First-principles data

Sc8MnZn2 [C2/m, no. 12] by r²SCAN => average Bader charge of Sc 1.11 e, average Bader charge of Mn -3.44 e, average Bader charge of Zn -2.72 e
Pt2RhS4 [Imma, no. 74] by r²SCAN => average Bader charge of Pt 0.33 e, average Bader charge of Rh 0.58 e, average Bader charge of S -0.31 e
KLiPuCl6 [P-31c, no. 163] by r2SCAN+U => average Bader charge of K 0.89 e, average Bader charge of Li 0.92 e, average Bader charge of Pu 2.31 e, average Bader charge of Cl -0.69 e
CaNiPtSi2 [I-4m2] by r²SCAN => average Bader charge of Ca 1.41 e, average Bader charge of Ni -0.28 e, average Bader charge of Pt -1.77 e, average Bader charge of Si 0.32 e